Computed values

Within DFT-PBEsol, Fe3Ge2Mn2N2V (No. 42) (remark: doubtful) is found to have an energy of formation of -0.41 eV per atom.
Within DFT (LDA), a neutral In-on-Ag antisite in Ca2AgIn (Fm-3m) (32-atom cell, from the pure elements) (remark: doubtful: it includes the strain energy of another functional's geometry) is found to have a defect formation energy of -0.77 eV.
AsHf2P (10-10) (No. 166) (thickness t = 5.3 Å) was studied in DFT (r2SCAN), where its density of states within about 0.2 eV of the Fermi level equals 0.628 states/eV per atom.
Within hybrid DFT (HSE06), the (110) surface of Y3AlN (Cmcm) (13.6 Å film) is found to have a work function of 2.82 eV.
Within DFT-PBEsol, the (10-10) surface of Mn5Co (P-62m) (14.7 Å film) is found to have a work function of 4.37 eV.
Within vdW-DF2, a germanium dopant on an indium site (site 2 of 2) in Ca9In3O2 (No. 164) (1-in-6 replacement) (remark: doubtful: it includes the strain energy of another functional's geometry) is found to have a substitution energy of -0.64 eV.
S6Se4Sn3Ti2 (No. 12) was studied in SevenNet-l3i5 (machine-learned potential) (remark: doubtful: it includes the strain energy of another functional's geometry), where its energy of formation equals -0.67 eV per atom.
Mg3Rh2Zn4 (1 0 0) (No. 12) (thickness t = 12.5 Å) was studied in hybrid DFT (HSE06), where its density of states within about 0.2 eV of the Fermi level equals 0.257 states/eV per atom.